DFT results

formula & symmetry & system & functional & remark & result \\
\hline
intermetallic Mg2Ni2Al & Immm & - & r2SCAN & - & volume per atom 15.1 Å3/atom \\
Al4As3Sb & I-42m & - & PBEsol & doubtful & static ε_r 12.3 \\
intermetallic VRu2Zn & Fm-3m & - & PBEsol & - & bulk modulus B 254 GPa \\
palladium platinum nickel germanide PdPt2NiGe2 & P3m1 & - & MACE-MPA-0 (machine-learned potential) & - & elastic stiffness coefficient c44 45.44 GPa; isotropic Poisson ratio (VRH) 0.380; longitudinal wave speed c_L in a polycrystal 3.902 km s⁻¹; transverse acoustic velocity v_T in polycrystalline form 1.715 km s⁻¹; θ_D from the mean sound velocity 232.4 K \\
cesium rubidium tin oxide CsRbSn2O3 & R-3m & - & MACE-MPA-0+D3(BJ) (machine-learned potential) & - & volume per atom 26.3 Å3/atom \\
Cu2GeTe3 & Cm & Imm2 ordering & r2SCAN & - & density of states within about 0.4 eV of the Fermi energy 0.196 states/eV per atom \\
Ga4Cu2S6IBr & P1 & - & LDA & - & calculated electronic band gap 0.98 eV \\
RuCu2Al4 & Cmmm & - & r2SCAN & - & formation energy per atom -0.44 eV atom⁻¹ \\